bare Al(111) slab, surface Al atom (bonded to 9 Al, and to C of the adsorbate; 0.2 Å above the adsorbate-free surface's top heavy atom) beside intact adsorbed acetic acid, surface coverage 0.91 nm⁻²
functional: r2SCAN ΔSCF on r2SCAN+rVV10 geometries
remark: its lab check passed, but had no case like this
Fermi-referenced Al 2p3/2 XPS binding energy calibrated to a single measured peak: 72.57 eV
XPS chemical shift of Al 2p3/2 from the substrate component: -0.08 eV
initial-state component of the Al 2p3/2 binding energy shift with respect to the substrate line: -0.15 eV
Al 2p3/2 XPS shift due to final-state effects, measured from the substrate's own peak: 0.07 eV

regular network O atom close to the interface of amorphous HfO2 on amorphous In2O3, 5.4 Å into the amorphous HfO2 from interface 1, total charge +1, reaction: O-H → H on another O, sought towards the channel's middle
functional: HSE06 + transition-state theory with a kT/h prefactor
remark: one path at one site in one model; not checked against measurements
log10 of the forward rate constant (s⁻¹) from the ZPE-corrected barrier at 125 °C: 9.0
log10 of the forward rate constant (s⁻¹) from the ZPE-corrected barrier at 400 °C: 10.9
log10(k_rev/s⁻¹) with zero-point energy correction at 125 °C: 4.6
log10(k_rev/s⁻¹) with zero-point energy correction at 400 °C: 8.2

amorphous In-Ga-Zn oxide (In:Ga:Zn = 4:1:1), O atom (of a hydroxyl; neighbours In at 2.19 Å (which has 6 O), In at 2.20 Å (6 O); H at 0.983 Å; 0.98 Å from the defect) at interstitial H (charge +1; as a hydroxyl; nearest metals In at 2.4 Å, In at 2.8 Å, In at 2.8 Å, In at 2.9 Å and Ga at 3.0 Å)
functional: r2SCAN with half a core hole
remark: such values missed their lab check; a learned potential made the glass
O K-edge XANES onset shift (same atom, with defect minus without): 2.02 eV
O K-edge absorption centroid shift relative to the same atom without the defect: 1.29 eV

gas-phase dissociation Al(NEt2)3 → Al(NEt2)2 + NEt2
functional: r2SCAN-D4//ωB97X-D3(BJ)
remark: not checked against measurements
BDE(0 K): 3.61 eV

amorphous InGaZnO4 (cooled at 3 K/ps), In atom (bonded to 5 O at 2.10 to 2.20 Å), defect-free, quenched sample 5
functional: r2SCAN
remark: such values missed their lab check, which had only other elements; a learned potential made the glass
¹¹⁵In NQCC (C_Q): -131 MHz
asymmetry parameter of the nuclear quadrupole interaction: 0.56

InP in F-43m, tensile axis ∥ [221], all other σ_ij = 0
functional: PBEsol
true stress σ at a tensile strain of 22.5%: 10.3 GPa

surface-fluorinated α-Al2O3(0001), 15.3 F nm⁻², reaction Al(CH3CN)2* + 3 F* → Al vacancy + AlF3(CH3CN)2(g) at a top Al atom (originally bonded to 3 O and 3 F), surface unit cell of 1.37 nm²
functional: HSE06-D3(BJ)//r2SCAN+rVV10
remark: not checked against measurements; a state may be metastable
desorption energy (E_des) of the etch product: 2.79 eV

a-InZnO (In:Zn = 1:5), O atom (bonded to 1 In and 3 Zn; 3.80 Å from the defect) at interstitial H (charge +1; as a hydroxyl; nearest metals Zn at 2.3 Å, Zn at 2.4 Å, Zn at 2.4 Å, Zn at 2.5 Å and Zn at 2.9 Å)
functional: r2SCAN
remark: not checked against measurements; a learned potential made the glass; includes a lasting rearrangement of the glass; without the cell's charged background, about 0.2 eV higher per unit of positive charge; with the core hole its sign may differ
O 1s XPS binding energy shift (initial-state approximation) referenced to the mean of all O sites in the defect-free film: -0.15 eV
change in the atom's initial-state O 1s binding energy on introducing the defect: -0.13 eV

a single Mo adatom on Mo(110) with Ga in a quarter of its top layer
functional: r2SCAN+rVV10
remark: this method missed its lab check on metal adatoms; the added element's arrangement is assumed
ΔE_ads from the free atom (negative = exothermic): -4.425 eV

C substituting for Se in free-standing monolayer 1T-SnSe2
functional: r2SCAN+rVV10
remark: depends on the cell's size; the same atoms are lower as another defect; a lower bound, as the guest's own compounds aren't counted; not checked against measurements
formation energy in the neutral charge state in the Sn-rich limit, with C referenced to graphite: 4.02 eV
formation energy in the neutral charge state in the Se-rich limit, with C referenced to graphite: 4.58 eV

neutral Fe atom interacting with a neutral Ba atom in vacuum, spin treatment: unrestricted, state: lowest found
functional: scalar-relativistic CCSD(T)
remark: unlike r2SCAN's
net number of unpaired spins at a separation of 0.4 Å: 2
net number of unpaired spins at a separation of 0.5 Å: 2

amorphous WO3, OH coverage 4.1 nm⁻² (native WOx model), reaction RuCp2 → C10H9Ru* + H* (by C-H scission; RuCp2 = bis(cyclopentadienyl)ruthenium), 1.46 nm² surface unit cell
functional: optB88-vdW//r2SCAN+rVV10
remark: not checked against measurements; one patch of a glass that a learned potential made
reaction energy with the products still adsorbed, referenced to the separated reactants: 0.15 eV

gas-phase abstraction Ru(cymene)(chd) + H → Ru(cyclo[C(CH(CH2)(CH3))CHCHC(CH3)CHCH])(chd) + H2, chd: 1,3-cyclohexadiene, cymene: p-cymene
functional: ωB97X-D3(BJ)
298 K reaction entropy at 1 bar: 25.4 J/(mol K)
ΔZPE of reaction: -13.1 kJ/mol

gaseous OsO3F2, name: difluorotrioxoosmium
functional: ωB97M-V//ωB97X-D3(BJ)
O(2p) character of the attached electron's orbital at the anion's equilibrium geometry: 48 %
Os(5d) character of the attached electron's orbital at the anion's equilibrium geometry: 44 %
F(2p) character of the attached electron's orbital at the anion's equilibrium geometry: 6 %
rms radius of the anion orbital holding the extra electron after geometry relaxation: 1.5 Å

GaPd2Ca2 in C2/c, r²SCAN geometry, b < c < a setting
functional: HSE06 + Boltzmann transport with a constant mean free path
remark: not checked against measurements
[ρ(B) − ρ(0)]/ρ(0) (orbital, B ⊥ J, mean of three axes, Bλ = 100 T nm): 2.5 %
[ρ(B) − ρ(0)]/ρ(0) (orbital, B ⊥ J, mean of three axes, Bλ = 1000 T nm): 48 %
ordinary (orbital) longitudinal magnetoresistance averaged over three axes at a field–mean-free-path product of 100 T nm: 1.3 %
ordinary (orbital) longitudinal magnetoresistance averaged over three axes at a field–mean-free-path product of 1000 T nm: 25 %

a-Si3N4 with an areal density of 4.3 per nm² for NH2 and 4.3 per nm² for NH, (cyclopentadienyl)tris(dimethylamido)hafnium adsorbed on a full inhibitor layer of CF3COOH (bound by CF3COOH + NH2* → C2O2F3* + NH3; 3.4 per nm²), 1.16 nm² surface unit cell
functional: optB88-vdW//r2SCAN+rVV10
remark: not checked against measurements; one patch of a glass that a learned potential made; the slab has a lower form
adsorption energy of the intact molecule, negative when bound: -1.05 eV

a-InGaO (In:Ga = 1:2), Ga atom (neighbours O at 1.83, 1.91, 1.99, 2.02 and 2.11 Å; nearest metal Ga at 2.98 Å; 2.09 Å from the defect) at an O vacancy (charge +1; the missing O was bonded to 1 In and 3 Ga; nearest metals In at 2.0 Å, Ga at 2.1 Å, Ga at 2.2 Å, Ga at 2.4 Å and Ga at 3.1 Å)
functional: HSE06 on r2SCAN geometries
remark: a learned potential made the glass; this form is never the stable one in HSE06
s-channel spin population in the atom's projector augmented-wave sphere: 0.010 electrons
α minus β p-electron population in the atom's PAW sphere: 0.009 electrons
local d spin magnetization in the PAW sphere: 0.002 electrons

amorphous SiO2 surface bearing 4.1 OH groups per nm², pentakis(dimethylamido)tantalum adsorbed on a full inhibitor layer of acetic acid (bound by AcOH + OH* → C2H3O2* + H2O; 3.4 per nm²), 1.45 nm² supercell, gas pressure 10 Pa
functional: transition-state theory on ωB97M-V//r2SCAN+rVV10
remark: not checked against measurements; one patch of a glass that a learned potential made; the slab has a lower form; with estimated vibrations
log10 of the equilibrium site occupancy (fraction of sites) by the intact molecule at 250 °C, neglecting reactions: -10.9

free-standing monolayer MoS2 (2H) under 2% biaxial compression
functional: dielectric-dependent range-separated hybrid r2SCAN
calculated energy gap: 3.01 eV

fcc Cu Σ3(112)[1-10] symmetrical tilt grain boundary with Ta solute, solute swapped for a Cu atom 2.5 Å from the plane of the boundary, one per 0.63 nm² of boundary area
functional: r2SCAN
remark: this method missed its lab check
solute segregation energy, referenced to a substitutional site in bulk Cu (negative values favour segregation): 0.01 eV

ZrO2:Sn (polar orthorhombic, Pca2_1) with Sn on 6.25% of cation sites and 1.56% of O sites vacant, the vacancies uncompensated, zero external stress, single Zr30Sn2O63 SQS cell, concerted ferroelectric switching by O migration across the cation layers via Pbcm
functional: r2SCAN
remark: the same calculation in r2SCAN+rVV10 missed its lab check; real films switch at far lower fields
E_c (intrinsic, max. path slope, forward): 13.8 MV/cm
intrinsic switching field from the maximum slope of the energy path, backward: 13.1 MV/cm

interstitial H in amorphous In-Ga-O with an In/Ga atomic ratio of 2/1, average over samples
functional: DD-PBE0 + transition-state theory with r2SCAN prefactors
remark: a learned potential made the glass; the activation energy is too high, to judge by measurements
log10(D [cm²/s]) (q = +1, T = 100 °C): -19.0
log10(D [cm²/s]) (q = +1, T = 200 °C): -15.3
log10(D [cm²/s]) (q = +1, T = 300 °C): -12.8
log10(D [cm²/s]) (q = +1, T = 400 °C): -11.1

amorphous multicomponent oxide with In, Ga and Zn cations in a mole ratio of 5:1:6, In atom (bonded to 5 O; 2.88 Å from the defect) at interstitial H (charge +1; as a hydroxyl; nearest metals Zn at 2.6 Å, In at 2.7 Å, In at 2.7 Å, In at 2.9 Å and Zn at 2.9 Å)
functional: r2SCAN
remark: not checked against measurements; a learned potential made the glass; without the cell's charged background, about 0.2 eV higher per unit of positive charge; with the core hole its sign may differ
In 1s XPS binding energy shift (initial-state approximation) referenced to the mean of all In sites in the defect-free film: -0.18 eV
change in the atom's initial-state In 1s binding energy on introducing the defect: 0.09 eV

reaction Al(Me-amd)I* → Al(Me-amd)* + I* on Al-terminated θ-CuAl2(001), Me-amd: N,N'-dimethylacetamidinate
functional: r2SCAN+rVV10//rev-vdW-DF2
remark: this method puts whole depositions too far uphill
ΔE of reaction with adsorbates at infinite separation: 0.26 eV